DFT results

* LaRu2Si2 [I4/mmm], neutral Ru vacancy, 25-atom cell, from the pure elements: r2SCAN (remark: doubtful: it includes the strain energy of another functional's geometry) defect formation energy 2.67 eV
* C15 Al2Ca, point defect Cd(Al), 1 of 32 replaced: AM05 density of states within about 0.4 eV of the Fermi level 0.512 states/eV per atom
* NbS4W [P-6m2, hexagonal], point defect Sc(Nb), x_Sc = 25%: GFN1-xTB (tight binding) (remark: doubtful: the average over energy may be far from the value at the Fermi level itself, and can even change the other way) density of states within about 0.4 eV of the Fermi level 0.415 states/eV per atom
* MoW2 [Fmmm, orthorhombic], (010) surface, 9.0 Å thick: PBE mean distance to the nearest neighbour 2.690 Å, distance between the film's outermost nuclei 6.611 Å, shortest distance between two atoms 2.681 Å
* CHf2O [R-3m, rhombohedral], (10-10) surface, 5.6 Å thick: PBEsol calculated band gap 0.00 eV
* ordered Ge0.5Si0.5O2 [Cmmm, orthorhombic], (010) surface, 12.3 Å thick: HSE06@PBE ionization potential 9.14 eV
* ordered ZnSe0.5Te0.5 [P3m1, trigonal], (11-20) surface, 4.1 Å thick: HSE06@PBE calculated band gap 3.69 eV [expt.: bulk ZnSe0.5Te0.5 (alloy, F-43m): band gap = 2.3 eV]
* MoP4Ta2W [Cm, monoclinic]: PBE density of states within about 0.4 eV of the Fermi level 0.407 states/eV per atom
* Mo2TaW2 [I4/mmm, tetragonal]: EAM (force field) elastic constant C44 123.5 GPa
* Y2AlSnGe2, (100) film, about 10 Å thick (on the ordered crystal's own axes), with Lu for the outermost Y: PBE work function 3.56 eV
* CsKTeCl6 [F-43m], neutral Cl vacancy, 36-atom cell: HSE06 calculated gap between filled and empty levels 1.688 eV, largest spin moment on one atom 0.406 μB
* β-SrSi2 [I41/amd], neutral Sr vacancy, 30-atom cell: r2SCAN+rVV10 density of states within about 0.4 eV of the Fermi level 0.344 states/eV per atom
* Nb2O8RuV [Immm, orthorhombic]: optB88-vdW (remark: doubtful: it includes the strain energy of another functional's geometry) energy of formation -2.56 eV per atom
* Ga3S4Sb [I4/mmm, tetragonal]: MACE-MPA-0 (machine-learned potential) (remark: without LO-TO splitting) top optical phonon 209 cm⁻¹
* Ge4HfSi2Ta2 [P2, monoclinic]: rev-vdW-DF2 calculated band gap 0.00 eV
* rock-salt RbH [Fm-3m], (110) surface, 4.2 Å film: optB86b-vdW surface energy 0.32 J/m²
* Nb4P4SSe3 [C2, monoclinic]: PBEsol energy of formation -0.85 eV per atom
* calcite calcium carbonate [R-3c, rhombohedral], point defect V(O)[0], 30-atom cell, μ_i = μ_i(pure element): PBEsol defect formation energy 4.96 eV
* wurtzite CdTe [P63mc], (10-10) surface, 4.0 Å film: PBEsol ionization potential 5.33 eV [expt.: CdTe (F-43m): ionisation energy = 5.8 eV]
* SSeTi [P3m1, trigonal], nanosheet, 3-layer slab: PBE+D3(BJ) (remark: doubtful) work function 5.40 eV
* ordered K0.4Na0.6Cl [I4/mmm, tetragonal]: r2SCAN bulk modulus 22 GPa
* yttrium platinum antimonide [F-43m, cubic]: PBE lattice constant a 6.614 Å [expt.: a = 6.538 Å (MgAgAs type)]
* D019 Co3W, point defect Co(W)[0], supercell size: 24 atoms: PBE mean outward shift of the defect site's first shell of neighbours -0.019 Å, largest shift of a host atom 0.027 Å
* CsCdBr3 [P63/mmc], (10-10) surface, 6.8 Å film: PBE mean distance to the nearest neighbour 2.982 Å, distance between the film's outermost nuclei 4.364 Å, shortest distance between two atoms 2.785 Å